DFT (r2SCAN) gives hexagonal Hf<sub>5</sub>NSi<sub>3</sub> (space group P6<sub>3</sub>/mcm) a formation enthalpy of -1.10 eV per atom.

DFT (r2SCAN) gives orthorhombic B<sub>16</sub>HfV<sub>15</sub> (space group Pmm2) a formation enthalpy of -0.88 eV per atom.

r²SCAN+rVV10 predicts that orthorhombic ClGe<sub>3</sub>Sc<sub>2</sub> (space group Cmcm) has a formation enthalpy of -1.01 eV per atom.

r²SCAN+rVV10 gives AgCd2InS4 (space group Cm) a formation enthalpy of -0.65 eV per atom.

r²SCANh gives orthorhombic O<sub>32</sub>PdSn<sub>12</sub>Ti<sub>3</sub> (space group Fmmm) a formation enthalpy of -2.03 eV per atom.

DFT (r2SCAN) gives hexagonal FeN<sub>4</sub>V<sub>3</sub> (space group P6<sub>3</sub>/mmc) a formation enthalpy of -1.01 eV per atom.

DFT (r2SCAN) predicts that Hf7Rh2B11 (space group Pmmm) has a formation enthalpy of -1.03 eV per atom.

DFT (PBEsol) predicts that tetragonal Cu<sub>2</sub>MgSi<sub>2</sub> (space group I4/mmm) has a formation enthalpy of -0.12 eV per atom.

r²SCAN+rVV10 predicts that monoclinic InLi<sub>4</sub>S<sub>8</sub>SbZn<sub>2</sub> (space group P2) has a formation enthalpy of -0.99 eV per atom.

r²SCAN+rVV10 gives cubic GaLa<sub>4</sub>Te<sub>3</sub> (space group Pm-3m) a formation enthalpy of -1.56 eV per atom.

HSEsol predicts that tetragonal Ag<sub>16</sub>Mg<sub>7</sub>PdSe<sub>32</sub>Si<sub>8</sub> (space group P-42m) has a formation enthalpy of -0.57 eV per atom.

DFT (r2SCAN) gives VCrFeCo3 (space group P3m1) a formation enthalpy of -0.06 eV per atom.